Relaxed structures from a DFT study of Nb on Zn's site in MgZn7Se8 (F-43m)

They can include metastable forms and reference structures, such as a clean host or a free molecule. Learned potentials proposed many of the starting structures, and made any amorphous part.

A periodic cell (Mg4NbSe32Zn27, net moment 3 μB), relaxed in HSE06:
64
Lattice="0 11.4043 0 -11.4043 0 0 0 0 11.4043" pbc="T T T"
Zn -8.553 2.85 0
Zn -0.005 5.704 0.001
Zn -5.7 11.399 0
Se -4.27 1.422 1.412
Se -1.408 4.271 1.407
Se -9.981 7.133 1.412
Se -4.236 7.168 1.436
Se -7.134 9.997 1.406
Se -1.452 9.951 1.448
Se -9.946 1.458 1.454
Se -7.156 4.247 1.453
Zn -8.55 0.006 2.846
Zn -2.847 0 2.845
Zn -5.686 2.847 2.834
Zn -11.399 2.854 2.846
Zn -8.556 5.717 2.834
Zn -2.815 5.724 2.809
Zn -11.403 8.557 2.845
Zn -5.681 8.59 2.808
Se -7.15 1.466 4.238
Se -9.938 4.254 4.238
Se -4.217 4.288 4.209
Se -7.116 7.188 4.208
Se -1.447 7.167 4.235
Se -4.237 9.957 4.235
Se -1.415 1.425 4.266
Se -9.978 9.989 4.266
Zn -8.609 2.795 5.683
Zn -2.841 2.849 5.679
Mg -0.001 5.703 5.695
Zn -8.554 8.563 5.678
Zn -2.822 8.582 5.683
Mg -5.7 11.403 5.694
Zn -0.005 11.398 5.697
Nb -5.818 5.588 5.802
Se -10.003 1.401 7.132
Se -4.24 1.464 7.142
Se -1.461 4.248 7.149
Se -9.94 7.163 7.142
Se -4.224 7.179 7.114
Se -7.155 9.942 7.149
Se -1.412 9.992 7.128
Se -7.304 4.099 7.309
Zn -2.849 0.004 8.543
Zn -0.009 2.851 8.546
Zn -11.401 8.554 8.542
Zn -8.552 11.393 8.546
Zn -5.679 2.79 8.611
Zn -8.613 5.725 8.61
Zn -2.841 5.716 8.552
Zn -5.687 8.563 8.552
Se -1.459 1.457 9.941
Se -4.237 4.252 9.94
Se -7.152 7.166 9.94
Se -9.947 9.944 9.941
Se -7.137 1.398 9.998
Se -10.005 4.267 9.998
Se -1.414 7.133 9.972
Se -4.27 9.99 9.973
Mg -11.401 0.003 11.395
Zn -2.847 2.852 11.401
Mg -5.7 5.703 11.398
Zn -8.552 8.557 11.4
Zn -2.845 8.558 11.392

A periodic cell (Mg4NbSe32Zn27, charge -1), relaxed in HSE06:
64
Lattice="0 11.4043 0 -11.4043 0 0 0 0 11.4043" pbc="T T T"
Zn -8.548 2.856 0.008
Zn -0.008 5.699 0.003
Zn -2.853 8.551 0.003
Zn -5.704 11.396 0.004
Se -4.272 1.41 1.406
Se -7.154 4.25 1.449
Se -1.417 4.258 1.411
Se -9.994 7.132 1.406
Se -7.146 9.987 1.411
Se -1.451 9.954 1.447
Se -9.949 1.456 1.452
Se -4.244 7.161 1.451
Zn -5.669 2.853 2.836
Zn -8.553 5.735 2.836
Zn -2.842 5.681 2.837
Zn -0.007 8.55 2.847
Zn -5.726 8.562 2.838
Zn -2.855 11.397 2.849
Zn -8.554 0.005 2.855
Zn -11.4 2.851 2.856
Se -7.157 1.462 4.235
Se -9.942 4.247 4.236
Se -4.245 4.256 4.24
Se -7.148 7.157 4.24
Se -1.455 7.16 4.239
Se -4.245 9.949 4.24
Se -1.412 1.409 4.266
Se -9.994 9.992 4.265
Mg -5.699 0.009 5.694
Zn -8.579 2.825 5.713
Zn -2.839 2.855 5.663
Mg -11.396 5.705 5.695
Nb -5.719 5.684 5.716
Zn -8.549 8.564 5.662
Zn -2.841 8.562 5.719
Zn -0.008 11.395 5.696
Se -9.999 1.404 7.135
Se -4.244 7.159 7.143
Se -7.153 9.952 7.149
Se -1.415 9.988 7.139
Se -4.239 1.464 7.152
Se -7.198 4.205 7.191
Se -1.451 4.25 7.15
Se -9.94 7.164 7.151
Zn -2.861 0.006 8.547
Zn -0.01 2.853 8.543
Zn -2.838 5.736 8.546
Zn -11.397 8.543 8.547
Zn -5.667 8.564 8.545
Zn -8.548 11.392 8.543
Zn -5.718 2.827 8.573
Zn -8.577 5.684 8.572
Se -1.456 1.456 9.943
Se -4.24 4.248 9.937
Se -7.156 7.162 9.936
Se -9.948 9.947 9.943
Se -7.141 1.406 9.994
Se -9.998 4.262 9.994
Se -1.411 7.134 9.99
Se -4.27 9.993 9.99
Mg -11.4 0.004 11.395
Zn -2.861 2.851 11.393
Mg -5.699 5.705 11.394
Zn -8.553 8.541 11.392

A periodic cell (Mg4NbSe32Zn27, charge -1, net moment 4 μB), relaxed in HSE06 with forces of up to 0.12 eV/Å left:
64
Lattice="0 11.4043 0 -11.4043 0 0 0 0 11.4043" pbc="T T T"
Zn -2.857 2.848 0
Zn -0.005 5.693 0
Zn -5.708 11.401 0.001
Se -4.277 1.413 1.418
Se -7.158 4.246 1.445
Se -1.411 4.264 1.406
Se -9.998 7.129 1.396
Se -7.137 9.996 1.399
Se -9.944 1.46 1.454
Se -4.24 7.166 1.45
Se -1.455 9.954 1.45
Zn -8.545 0.004 2.849
Zn -5.681 2.867 2.848
Zn -8.573 5.704 2.825
Zn -2.834 5.694 2.829
Zn 0 8.549 2.844
Zn -5.712 8.568 2.828
Zn -0.005 2.848 2.851
Zn -2.858 11.397 2.853
Se -7.155 1.468 4.236
Se -9.954 4.247 4.231
Se -4.215 4.259 4.211
Se -7.204 7.196 4.151
Se -1.455 7.165 4.236
Se -4.247 9.94 4.242
Se -1.423 1.413 4.271
Se -9.992 9.996 4.264
Mg -5.698 0.007 5.694
Zn -8.582 2.837 5.697
Zn -2.851 2.868 5.676
Mg -11.401 5.708 5.694
Zn -8.557 8.558 5.659
Zn -2.832 8.568 5.707
Zn -0.006 11.401 5.702
Nb -5.784 5.665 5.78
Se -9.991 1.399 7.123
Se -4.241 1.469 7.15
Se -9.935 7.164 7.149
Se -7.147 9.93 7.143
Se -1.404 9.997 7.132
Se -1.449 4.246 7.154
Se -4.155 7.197 7.199
Se -7.267 4.135 7.261
Zn -2.855 0.004 8.54
Zn -11.402 2.846 8.538
Zn -11.401 8.549 8.546
Zn -8.543 11.392 8.539
Zn -5.702 2.838 8.577
Zn -8.586 5.688 8.582
Zn -2.829 5.704 8.568
Zn -5.663 8.557 8.553
Se -1.459 1.459 9.94
Se -4.236 4.247 9.948
Se -7.153 7.164 9.931
Se -9.943 9.947 9.938
Se -7.129 1.4 9.986
Se -10 4.263 9.995
Se -1.401 7.13 9.993
Se -4.269 9.997 9.988
Mg -11.4 0.005 11.395
Zn -8.543 2.847 11.398
Mg -5.699 5.708 11.397
Zn -8.551 8.548 11.396
Zn -2.849 8.55 11.4

A periodic cell (Mg4NbSe32Zn27, charge +3), relaxed in DD-RSH-CAM with forces of up to 0.16 eV/Å left:
64
Lattice="0 11.4043 0 -11.4043 0 0 0 0 11.4043" pbc="T T T"
Zn -8.564 2.84 -0.001
Zn -2.841 2.836 0
Zn -8.567 8.562 0
Zn -2.84 8.564 0.001
Se -4.267 1.426 1.422
Se -9.952 1.452 1.449
Se -7.142 4.261 1.422
Se -1.428 4.266 1.423
Se -9.978 7.137 1.422
Se -4.257 7.148 1.431
Se -7.137 9.976 1.423
Se -1.446 9.958 1.441
Zn -5.808 2.751 2.748
Zn -8.655 5.594 2.746
Zn -0.003 2.839 2.837
Zn -2.759 5.795 2.754
Zn -5.61 8.644 2.756
Zn -0.005 8.563 2.835
Zn -8.566 11.4 2.836
Zn -2.841 11.399 2.835
Se -7.147 1.428 4.254
Se -1.427 1.426 4.26
Se -9.975 4.257 4.255
Se -4.303 4.286 4.301
Se -7.12 7.1 4.298
Se -1.436 7.147 4.251
Se -9.978 9.977 4.26
Se -4.256 9.968 4.251
Zn -8.661 2.743 5.59
Zn -2.761 8.642 5.604
Mg -5.697 0 5.693
Nb -5.681 5.722 5.677
Mg 0 5.707 5.693
Zn -0.002 11.403 5.697
Zn -2.75 2.748 5.806
Zn -8.655 8.653 5.804
Se -9.976 1.427 7.137
Se -4.259 1.428 7.143
Se -7.065 4.337 7.061
Se -1.426 4.261 7.138
Se -9.976 7.145 7.143
Se -4.304 7.098 7.114
Se -7.142 9.976 7.138
Se -1.428 9.976 7.131
Zn -0.004 2.838 8.559
Zn -2.752 5.594 8.65
Zn -0.005 8.563 8.561
Zn -5.809 8.651 8.65
Zn -8.565 11.399 8.559
Zn -2.841 11.399 8.562
Zn -5.593 2.742 8.657
Zn -8.66 5.809 8.654
Se -1.453 1.45 9.949
Se -9.954 9.951 9.949
Se -7.143 1.427 9.971
Se -9.976 4.262 9.971
Se -4.259 4.256 9.972
Se -7.148 7.145 9.971
Se -1.427 7.137 9.973
Se -4.266 9.977 9.973
Mg -11.398 0.006 11.396
Mg -5.697 5.707 11.399
Zn -0.001 5.7 11.4
Zn -5.704 11.403 11.4

A periodic cell (Mg4NbSe32Zn27, charge +2, net moment 1 μB), relaxed in DD-RSH-CAM with forces of up to 0.16 eV/Å left:
64
Lattice="0 11.4043 0 -11.4043 0 0 0 0 11.4043" pbc="T T T"
Zn -2.844 2.828 0.003
Zn -8.575 8.56 0.001
Se -9.956 1.448 1.447
Se -4.276 1.417 1.422
Se -7.153 4.25 1.423
Se -1.423 4.264 1.416
Se -9.987 7.128 1.421
Se -4.251 7.152 1.431
Se -7.14 9.981 1.414
Se -1.447 9.958 1.44
Zn -5.775 2.781 2.781
Zn -0.005 2.837 2.839
Zn -8.625 5.627 2.777
Zn -2.79 5.753 2.777
Zn -5.651 8.615 2.776
Zn -0.014 8.553 2.836
Zn -8.567 11.398 2.837
Zn -2.851 11.391 2.835
Se -4.283 4.268 4.236
Se -7.132 7.122 4.232
Se -7.157 1.432 4.252
Se -1.432 1.421 4.261
Se -9.97 4.247 4.252
Se -1.449 7.145 4.25
Se -9.983 9.97 4.259
Se -4.258 9.956 4.25
Zn -8.627 2.775 5.632
Zn -2.797 8.607 5.642
Nb -5.685 5.718 5.679
Mg -0.001 5.702 5.692
Mg -5.7 11.403 5.693
Zn -0.008 11.395 5.693
Zn -2.785 2.773 5.77
Zn -8.626 8.616 5.764
Se -9.983 1.421 7.13
Se -4.257 1.432 7.147
Se -7.1 4.299 7.137
Se -1.439 4.253 7.139
Se -9.968 7.145 7.143
Se -7.151 9.964 7.138
Se -1.432 9.971 7.13
Se -4.29 7.115 7.181
Zn -5.644 2.785 8.612
Zn -0.009 2.837 8.555
Zn -2.786 5.622 8.626
Zn -8.619 5.757 8.611
Zn -5.78 8.616 8.622
Zn -0.005 8.552 8.557
Zn -8.566 11.394 8.555
Zn -2.85 11.394 8.562
Se -1.454 1.444 9.947
Se -9.96 9.949 9.946
Se -7.141 1.421 9.967
Se -4.255 4.241 9.971
Se -9.982 4.262 9.967
Se -7.164 7.148 9.969
Se -1.425 7.13 9.976
Se -4.275 9.977 9.977
Mg -11.4 0.003 11.395
Zn -5.71 0.001 11.396
Zn -8.567 2.835 11.396
Mg -5.7 5.705 11.398
Zn 0 5.695 11.395
Zn -2.841 8.563 11.402

A periodic cell (Mg4NbSe32Zn27, charge +1, net moment 2 μB), relaxed in DD-RSH-CAM with forces of up to 0.12 eV/Å left:
64
Lattice="0 11.4043 0 -11.4043 0 0 0 0 11.4043" pbc="T T T"
Zn -8.559 2.845 0
Zn -2.847 8.557 0.003
Se -9.955 1.449 1.446
Se -4.27 1.418 1.416
Se -7.149 4.255 1.437
Se -1.418 4.268 1.413
Se -9.986 7.133 1.416
Se -4.252 7.152 1.443
Se -7.136 9.986 1.412
Se -1.446 9.959 1.44
Zn -5.738 2.803 2.803
Zn -0.002 2.843 2.843
Zn -8.601 5.666 2.803
Zn -2.807 5.725 2.803
Zn -5.679 8.597 2.803
Zn -0.009 8.556 2.841
Zn -8.562 11.401 2.842
Zn -2.847 11.396 2.841
Se -7.156 1.441 4.248
Se -9.962 4.248 4.249
Se -4.231 4.224 4.226
Se -7.179 7.173 4.226
Se -1.448 7.151 4.248
Se -4.252 9.956 4.248
Se -1.421 1.418 4.265
Se -9.986 9.982 4.264
Zn -11.403 0.001 5.697
Mg -5.699 0.003 5.694
Zn -8.595 2.808 5.672
Zn -2.808 2.804 5.733
Mg -11.401 5.705 5.694
Nb -5.688 5.716 5.685
Zn -8.6 8.596 5.732
Zn -2.807 8.597 5.674
Se -9.983 1.421 7.131
Se -1.441 4.255 7.144
Se -7.149 9.962 7.144
Se -1.417 9.987 7.131
Se -4.253 1.442 7.151
Se -7.161 4.243 7.156
Se -9.962 7.151 7.151
Se -4.23 7.174 7.175
Zn -5.677 2.809 8.591
Zn -0.005 2.845 8.553
Zn -8.595 5.726 8.591
Zn -2.807 5.666 8.596
Zn -5.737 8.596 8.596
Zn -0.001 8.556 8.556
Zn -8.559 11.399 8.553
Zn -2.848 11.403 8.556
Se -1.451 1.45 9.949
Se -9.954 9.953 9.95
Se -7.137 1.421 9.978
Se -4.253 4.249 9.958
Se -9.983 4.266 9.978
Se -7.155 7.15 9.957
Se -1.42 7.134 9.982
Se -4.27 9.983 9.981
Mg -11.4 0.004 11.395
Zn -5.704 0.001 11.398
Zn -2.848 2.842 11.401
Zn -11.403 5.7 11.398
Mg -5.699 5.705 11.398
Zn -8.561 8.555 11.4

A periodic cell (Mg4NbSe32Zn27, net moment 1 μB), relaxed in DD-RSH-CAM:
64
Lattice="0 11.4043 0 -11.4043 0 0 0 0 11.4043" pbc="T T T"
Zn -2.851 2.848 0
Zn -0.002 5.7 0.002
Zn -5.704 11.403 0.001
Se -4.269 1.414 1.416
Se -9.955 1.452 1.442
Se -7.149 4.252 1.437
Se -1.412 4.266 1.413
Se -9.989 7.133 1.415
Se -4.249 7.157 1.437
Se -7.14 9.994 1.411
Se -1.445 9.956 1.437
Zn -8.558 0.007 2.847
Zn -11.4 2.847 2.849
Zn -5.701 2.835 2.822
Zn -8.568 5.698 2.821
Zn -2.831 5.707 2.814
Zn -5.7 8.576 2.811
Zn -0.008 8.554 2.846
Zn -2.848 11.393 2.845
Se -7.152 1.455 4.246
Se -9.948 4.251 4.247
Se -4.235 4.253 4.213
Se -7.152 7.171 4.21
Se -1.451 7.151 4.246
Se -4.253 9.952 4.245
Se -1.415 1.413 4.264
Se -9.99 9.99 4.263
Mg -5.7 0.004 5.693
Zn -8.583 2.819 5.705
Zn -2.84 2.838 5.677
Mg -11.4 5.704 5.694
Nb -5.711 5.694 5.736
Zn -8.565 8.566 5.676
Zn -2.828 8.576 5.697
Zn -0.003 11.401 5.698
Se -9.994 1.409 7.136
Se -4.249 1.452 7.143
Se -1.449 4.25 7.138
Se -9.951 7.156 7.141
Se -7.151 9.953 7.138
Se -1.416 9.988 7.132
Se -7.203 4.201 7.219
Se -4.22 7.183 7.186
Zn -2.853 0.005 8.548
Zn -0.009 2.85 8.547
Zn -11.4 8.549 8.547
Zn -8.554 11.391 8.547
Zn -5.694 2.81 8.586
Zn -8.593 5.711 8.586
Zn -2.822 5.688 8.576
Zn -5.711 8.581 8.575
Se -9.954 9.95 9.95
Se -7.138 1.407 9.986
Se -1.452 1.451 9.95
Se -4.25 4.248 9.954
Se -9.996 4.267 9.987
Se -1.412 7.131 9.982
Se -7.154 7.155 9.953
Se -4.271 9.992 9.983
Mg -11.4 0.004 11.392
Zn -8.553 2.851 11.4
Mg -5.699 5.706 11.398
Zn -8.556 8.552 11.402
Zn -2.849 8.553 11.398

A periodic cell (Mg4NbSe32Zn27, net moment 3 μB), relaxed in DD-RSH-CAM:
64
Lattice="0 11.4043 0 -11.4043 0 0 0 0 11.4043" pbc="T T T"
Zn -8.553 2.851 -0.001
Zn -0.006 5.705 0.003
Zn -5.699 11.398 0.003
Se -4.271 1.424 1.413
Se -9.953 1.451 1.447
Se -7.149 4.254 1.446
Se -1.411 4.272 1.41
Se -9.979 7.133 1.413
Se -4.243 7.161 1.426
Se -7.132 9.994 1.409
Se -1.445 9.958 1.441
Zn -8.549 0.006 2.846
Zn -2.846 0.002 2.843
Zn -11.399 2.856 2.846
Zn -5.685 2.852 2.837
Zn -8.551 5.718 2.837
Zn -2.818 5.727 2.812
Zn -11.401 8.558 2.843
Zn -5.677 8.588 2.81
Se -7.142 1.459 4.244
Se -9.944 4.262 4.244
Se -4.222 4.295 4.215
Se -7.108 7.183 4.214
Se -1.438 7.161 4.241
Se -4.243 9.966 4.241
Se -1.415 1.426 4.266
Se -9.978 9.989 4.266
Zn -8.611 2.792 5.679
Zn -2.843 2.853 5.677
Mg -0.001 5.703 5.695
Zn -8.55 8.561 5.676
Zn -2.822 8.581 5.68
Mg -5.701 11.402 5.694
Zn -0.006 11.398 5.695
Nb -5.826 5.58 5.813
Se -10.005 1.399 7.133
Se -4.247 1.458 7.134
Se -1.455 4.255 7.142
Se -9.945 7.157 7.133
Se -4.226 7.177 7.107
Se -7.148 9.948 7.142
Se -1.413 9.991 7.127
Se -7.31 4.093 7.313
Zn -2.849 0.004 8.541
Zn -0.01 2.852 8.546
Zn -2.842 5.719 8.548
Zn -11.4 8.554 8.54
Zn -5.683 8.562 8.548
Zn -8.552 11.393 8.545
Zn -5.677 2.788 8.612
Zn -8.615 5.727 8.611
Se -1.453 1.451 9.948
Se -4.244 4.26 9.945
Se -7.144 7.16 9.945
Se -9.954 9.95 9.947
Se -7.137 1.396 10
Se -10.008 4.267 10
Se -1.413 7.133 9.972
Se -4.27 9.991 9.972
Mg -11.4 0.003 11.395
Zn -2.847 2.853 11.4
Mg -5.701 5.703 11.396
Zn -8.551 8.556 11.4
Zn -2.844 8.56 11.389

A periodic cell (Mg4NbSe32Zn27, charge -1), relaxed in DD-RSH-CAM:
64
Lattice="0 11.4043 0 -11.4043 0 0 0 0 11.4043" pbc="T T T"
Zn -8.547 2.856 0.007
Zn -0.009 5.697 0.004
Zn -2.853 8.551 0.002
Zn -5.707 11.395 0.005
Se -9.955 1.449 1.446
Se -4.272 1.41 1.407
Se -7.147 4.257 1.442
Se -1.419 4.258 1.413
Se -9.994 7.132 1.406
Se -4.25 7.155 1.445
Se -7.147 9.986 1.413
Se -1.444 9.96 1.44
Zn -5.67 2.856 2.838
Zn -8.55 5.733 2.837
Zn -2.844 5.681 2.839
Zn -0.007 8.55 2.847
Zn -5.725 8.56 2.84
Zn -2.855 11.397 2.848
Zn -8.553 0.006 2.856
Zn -11.399 2.851 2.856
Se -7.15 1.457 4.241
Se -9.948 4.254 4.242
Se -4.246 4.256 4.241
Se -7.148 7.156 4.242
Se -1.449 7.153 4.246
Se -4.252 9.954 4.246
Se -1.412 1.409 4.266
Se -9.994 9.991 4.265
Mg -5.698 0.01 5.694
Zn -8.576 2.827 5.714
Zn -2.84 2.857 5.665
Mg -11.395 5.706 5.694
Nb -5.72 5.683 5.716
Zn -8.547 8.563 5.664
Zn -2.844 8.56 5.718
Zn -0.008 11.394 5.699
Se -9.999 1.404 7.135
Se -4.246 1.458 7.144
Se -1.444 4.257 7.143
Se -9.945 7.158 7.144
Se -4.245 7.157 7.143
Se -7.146 9.959 7.142
Se -1.417 9.986 7.14
Se -7.196 4.207 7.189
Zn -2.861 0.007 8.546
Zn -0.009 2.853 8.543
Zn -2.84 5.734 8.544
Zn -11.396 8.543 8.547
Zn -5.668 8.562 8.543
Zn -8.548 11.393 8.543
Zn -5.719 2.829 8.571
Zn -8.575 5.684 8.57
Se -1.45 1.449 9.95
Se -4.247 4.255 9.942
Se -7.149 7.156 9.941
Se -9.954 9.953 9.95
Se -7.141 1.406 9.994
Se -9.998 4.262 9.994
Se -1.411 7.133 9.989
Se -4.271 9.993 9.989
Mg -11.399 0.004 11.395
Zn -2.862 2.852 11.392
Mg -5.698 5.706 11.393
Zn -8.552 8.541 11.391

A periodic cell (Mg4NbSe32Zn27, charge -1, net moment 4 μB), relaxed in DD-RSH-CAM with forces of up to 0.12 eV/Å left:
64
Lattice="0 11.4043 0 -11.4043 0 0 0 0 11.4043" pbc="T T T"
Zn -8.544 2.859 0.007
Se -4.265 1.416 1.403
Se -9.951 1.453 1.444
Se -1.407 4.265 1.404
Se -9.988 7.139 1.402
Se -4.251 7.153 1.445
Se -7.139 9.997 1.403
Se -1.443 9.961 1.434
Se -7.143 4.26 1.458
Zn -8.552 0.003 2.846
Zn -2.843 0.004 2.844
Zn -11.402 2.852 2.846
Zn -5.66 2.854 2.845
Zn -8.55 5.744 2.845
Zn -2.837 5.696 2.834
Zn -11.4 8.561 2.844
Zn -5.708 8.566 2.834
Se -7.145 1.458 4.238
Se -4.176 4.226 4.22
Se -9.947 4.258 4.238
Se -7.178 7.228 4.22
Se -1.441 7.158 4.237
Se -4.246 9.962 4.237
Se -1.404 1.411 4.266
Se -9.993 10 4.265
Mg -5.701 0.001 5.691
Zn -8.597 2.807 5.7
Zn -2.838 2.842 5.697
Mg 0.001 5.703 5.691
Zn -8.562 8.566 5.696
Zn -2.835 8.569 5.697
Zn -0.007 11.397 5.702
Nb -5.799 5.604 5.756
Se -10.004 1.399 7.141
Se -4.24 1.436 7.144
Se -1.439 4.252 7.149
Se -9.968 7.164 7.144
Se -4.227 7.176 7.117
Se -7.151 9.964 7.149
Se -1.413 9.991 7.136
Se -7.283 4.121 7.276
Zn -2.861 5.722 8.522
Zn -5.681 8.543 8.521
Zn -8.544 0.003 8.558
Zn -5.688 2.821 8.558
Zn -11.4 2.859 8.558
Zn -8.584 5.715 8.558
Zn -0.008 8.551 8.556
Zn -2.853 11.396 8.556
Se -1.447 1.448 9.949
Se -4.246 4.257 9.941
Se -7.146 7.158 9.94
Se -9.956 9.957 9.949
Se -7.128 1.412 10.002
Se -9.991 4.275 10.002
Se -1.425 7.128 9.982
Se -4.276 9.978 9.982
Mg -11.397 0.007 11.396
Zn -2.849 2.857 11.393
Mg -5.701 5.703 11.394
Zn -0.006 5.7 11.402
Zn -8.546 8.555 11.393
Zn -2.853 8.551 11.403
Zn -5.704 11.397 11.402
